With r²SCAN, we obtain for monoclinic Rb2Ca2Si3O9 (Pc) a shortest Si–O bond length of 1.60 Å, a shortest Ca–O bond length of 2.20 Å and a shortest Rb–O bond length of 2.79 Å.
Calculations on orthorhombic Mg2CdSeS2 (Cmc21) with r²SCAN and r²SCAN+rVV10 yield a wavenumber of the highest-lying longitudinal polar phonon of 402 cm-1.
Calculations on orthorhombic ScNi4Si (Cmmm) with r²SCAN yield a plasma frequency along the a axis of 4.1 eV, a ħω_p,b of 5.1 eV and a plasma energy along the c axis of 4.5 eV.
With r²SCAN, we obtain for banalsite (Na2BaAl4Si4O16) (Iba2) (at a temperature of 600 K) a median mean free path of heat carriers of 9.6 nm, a median velocity of the phonons responsible for heat conduction of 3.0 km/s and a median τ_ph (heat carriers) of 3.5 ps.
With r²SCAN, we obtain for monoclinic Sr2PdHfO6 (P21/c) (at a temperature of 300 K) a third- to second-order force ratio F_3/F_2 in percent at classical thermal displacements of 15, a Γ_4ph as a percentage of Γ_total for heat-carrying phonons of 9 and a Wigner coherence term as a percentage of total κ_L of 13.
Calculations on negative charge carriers (e⁻) in 2H-silver gallium oxide with HSE06+SOC yield a 900 K Seebeck coefficient when doped to 1e+18 carriers per cubic centimeter of -515 uV/K, a 900 K Seebeck coefficient when doped to 1e+19 carriers per cubic centimeter of -319 uV/K and a 900 K Seebeck coefficient when doped to 1e+20 carriers per cubic centimeter of -140 uV/K.
Calculations on Pt4SeS3 (P-4m2) with r²SCAN yield a temperature coefficient of the band gap at 300 K of -0.24 meV/K, a zero-point renormalisation (ZPR) of E_g of -41 meV, a band-gap renormalisation ΔE_g at T = 300 K of -92 meV, a ΔE_g (0 K → 300 K) of -51 meV and a mean ε_∞ of 13.20.
Calculations on CuCl (Pa-3) with r²SCAN+SOC (remark: The undoped crystal's own electrons and holes change the coefficient by 10 μV/K or more up to 10¹⁸ per cm³ at 600 K and up to 10¹⁹ at 900 K, and the second set's often at heavier doping and lower temperature too. Those values, of which some even have their sign reversed, hang on the gap, and on giving electrons and holes the same relaxation time. r2SCAN usually makes a gap too narrow. HSE06 gives these bands a gap of 2.13 eV) yield a carrier concentration n = p in the undoped material at 600 K of 4.1e+16 cm⁻³ and a carrier concentration n = p in the undoped material at 900 K of 1.1e+18 cm⁻³.